DFT (PBEsol) run on Ti8O5N3F8 (No. 123), wavelength: 555, thickness: 200 finished: red–green coordinate a* = 1, CIE 1976 colour parameter b* = -14, C* = 14, integrated solar absorptance A_sol of an optically flat surface = 57 %, T_vis (daylight, 200 nm thick film) = 9 %, width of the hyperbolic energy window = 0.28 eV